DFT-r2SCAN gives He migration by the interstitial mechanism in HfO2 (space group Pca21) (path: the lowest for long-range travel along one line, charge 0) (remark: a rival form or path lies close; not checked against measurements) a diffusion barrier at -1.5% volume change under isotropic (hydrostatic) strain of 1.524 eV, a diffusion barrier at +1.5% volume change under isotropic (hydrostatic) strain of 1.339 eV, an E$_m$ at -2% biaxial (001) in-plane strain of 1.752 eV, an E$_m$ at +2% biaxial (001) in-plane strain of 1.067 eV, a migration energy at -1% strain under uniaxial stress along [100] of 1.512 eV and a migration energy at +1% strain under uniaxial stress along [100] of 1.362 eV.